{"formula": "InGaZnO4", "sg": "P2/m", "case": "Hg on Ga's site, Ga and Zn ordered in rows, charge 0, spin 1/2, about Cs symmetry, nucleus: In with 6 O at 2.15 to 2.22 Å, 5.67 Å from the atom with the most spin, mean of 2 alike", "xc": "HSE06", "remark": "the isotropic part lacks core polarization", "principal ¹¹⁵In hyperfine coupling constant of smallest magnitude [MHz]": -26.5, "principal ¹¹⁵In hyperfine coupling constant of intermediate magnitude [MHz]": -28.0, "A(¹¹⁵In) principal value (largest in magnitude) [MHz]": -28.2}
{"formula": "ZB indium phosphide", "case": "vacant indium site, charge -2, spin 1/2, about C3v symmetry, nucleus: In with 4 P at 2.53 to 2.60 Å, 6.37 Å from the atom with the most spin, mean of 3 alike", "xc": "HSE06", "remark": "the isotropic part lacks core polarization", "principal ¹¹⁵In hyperfine coupling constant of smallest magnitude [MHz]": 25.3, "principal ¹¹⁵In hyperfine coupling constant of intermediate magnitude [MHz]": 25.6, "A(¹¹⁵In) principal value (largest in magnitude) [MHz]": 34.4}